Formula  Case  Functional  Remark  Stable charge across the gap of Si [e]
N_Si–H complex near the Si(001)/Si4O5N2 interface  2.1 Å on the silicon side of interface no. 1  r²SCAN  one site in one model; shallow levels aren't counted; the passivant doesn't stay bonded at the defect; includes a wider rearrangement of the stack  0.00
interstitial O near the interfaces of the ZrO2/SiO2 stack on Si(001)  0.6 Å into the Si from interface 1, the upper (001) face of Si against SiO2, bonded to 2 Si at charge 0  HISS  one site in one model; shallow levels aren't counted; the defect moves or rebonds away from this site  0.00
regular Si-Si bond with added NH near the interface of SiO2 on Si(001)  d_int = 0.2 Å (in a-SiO2, from interface #2)  HISS  one site in one model; shallow levels aren't counted; a lower structure may be missing  0.00
F-decorated N dangling bond at an Si–N–Si site close to the Si3N4-on-Si(001) interface  d_int = 0.4 Å (in a-Si3N4, from interface #1)  r²SCAN  one site in one model; shallow levels aren't counted; a lower structure may be missing; its depth differs with its charge  0.00
O vacancy with added 2 H near the interface of HfO2/SiO2 on Si(001) (model 2)  0.0 Å into the silicon from its upper (001) interface with SiO2 (interface 1)  r²SCAN  one site in one model; shallow levels aren't counted  0.00
V_N near the Si2N2O/Si(001) interface  site in the amorphous Si2N2O film, 1.4 Å off interface 1, CN = 3 (Si)  TASK  one site in one model; shallow levels aren't counted  1